First-principles data

DFT-r2SCAN run on NaMnW2O8 [P-1] finished: free energy of adsorption ΔG_ads of OH = 1.10 eV, η_OER = 0.51 V, reaction Gibbs energy ΔG of the OH-to-O step = 1.74 eV, absolute deviation of the OH* → O* reaction free energy from 1.6 eV = 0.14 eV
r2SCAN+U run on Ni10Co5O16 [R-3m] finished: free energy of adsorption ΔG_ads of OH = 1.38 eV, η_OER = 0.57 V, reaction Gibbs energy ΔG of the OH-to-O step = 1.80 eV
r2SCAN+U run on InMoO4 [Cmmm] finished: free energy of adsorption ΔG_ads of OH = 0.15 eV, η_OER = 1.56 V, reaction Gibbs energy ΔG of the OH-to-O step = 0.60 eV, absolute deviation of the OH* → O* reaction free energy from 1.6 eV = 1.00 eV
r2SCAN+U run on CrVO3 [R32] finished: free energy of adsorption ΔG_ads of OH = 0.33 eV, η_OER = 0.53 V, reaction Gibbs energy ΔG of the OH-to-O step = 1.17 eV